Calculated properties

Q: What does HSE06 ΔSCF on r²SCAN+rVV10 geometries give for a surface O atom (bonded to H and 2 Hf; 0.1 Å below the adsorbate-free surface's top heavy atom) beside reacted HBr (split into Br (on Hf) and H (on O)) on fluorinated monoclinic HfO2(001), with 7.6 bridging F per nm² (coverage 0.95 per nm²) (remark: its lab check passed, but had no case like this; one of several forms of this termination; the surface is metastable, as it has a lower form; other products may be lower)?
A: The binding energy E_b of the oxygen 1s level with respect to the vacuum level of the surface without adsorbates (calibrated to one measured line) is 537.88 eV and the O 1s binding energy shift relative to the substrate peak is 1.40 eV.

Q: What does r²SCAN ΔSCF on r²SCAN+rVV10 geometries give for an O atom (in C12H21O5Ti; bonded to C and Ti; accepting an H bond from O; one of 2 alike) of the adsorbed product of the step O-Ti(C5Me5)(OMe)2* + O3 → O-Ti(OMe)2(C5Me5O3)* (earlier: Ti(C5Me5)(OMe)3 binds at O-H and loses OMe as MeOH) on α-cristobalite SiO2(101) with 4.9 Q³ silanols/nm² (at a coverage of 0.61/nm²) (remark: its lab check passed, but had no case like this; the product may have lower forms)?
A: The binding energy E_b of the oxygen 1s level with respect to the vacuum level of the surface without adsorbates (calibrated to one measured line) is 537.15 eV, the O 1s binding energy shift relative to the substrate peak is -0.83 eV, the O 1s initial-state shift vs. the substrate line is 0.15 eV and the final-state term of ΔE_B(O 1s) relative to the substrate peak is -0.98 eV.